{"formula": "GaMnSe3", "sg": "Cmc2_1, no. 36", "xc": "r²SCAN+rVV10", "average Bader volume of Mn [Å3]": 11.4, "average Bader volume of Ga [Å3]": 14.2, "average Bader volume of Se [Å3]": 29.5}
{"formula": "CoHO5P", "sg": "P-1, no. 2", "xc": "r²SCAN+U", "V/N [A^3/atom]": 10}
{"formula": "GaGeLiO4", "sg": "R-3, no. 148", "xc": "r2SCAN", "density of states effective mass for electrons [m₀]": 0.43, "Nc at 300 K [cm⁻³]": 7.1e+18, "gap to the next-higher conduction band [eV]": 1.94, "mh* [m₀]": 9.8, "density of states effective mass of holes [m₀]": 15, "NV (300 K) [cm⁻³]": 1.5e+21}
{"formula": "Co2MgSn2", "sg": "Pmmn, no. 59", "xc": "r2SCAN", "mean net atomic charge of Mg from Bader analysis [e]": 1.58, "mean net atomic charge of Co from Bader analysis [e]": -0.69, "mean net atomic charge of Sn from Bader analysis [e]": -0.10}
{"formula": "PtSnO4", "sg": "C2/m", "xc": "r²SCAN+rVV10", "hole effective mass mh* at 25° to the [101] axis [m₀]": 2.1, "effective mass of holes in the [10−1] direction [m₀]": 3.0, "b-axis hole mass mh,b [m₀]": 5.2}
{"formula": "UPt2Si2", "sg": "P4/nmm", "xc": "r2SCAN", "G-modulus [GPa]": 57.3, "E-modulus [GPa]": 154, "Poisson's ratio": 0.35, "theoretical density [g/cc]": 13, "bulk modulus (K) [GPa]": 168, "AU": 0.57}
{"formula": "C2SSnV4", "sg": "P-6m2, no. 187", "xc": "r2SCAN", "EFG tensor eigenvalue Vzz for Sn [×10²¹ V/m²]": -27.7, "quadrupole asymmetry parameter for tin": 0.00, "EFG tensor eigenvalue Vzz for C [×10²¹ V/m²]": 0.44, "quadrupole asymmetry parameter for carbon": 0.00, "EFG tensor eigenvalue Vzz for S [×10²¹ V/m²]": 1.79, "quadrupole asymmetry parameter for sulfur": 0.00}
{"formula": "cubic Laves phase Rh2Yb", "xc": "r2SCAN", "EFG tensor eigenvalue Vzz for Rh [×10²¹ V/m²]": -3.06, "quadrupole asymmetry parameter for rhodium": 0.07}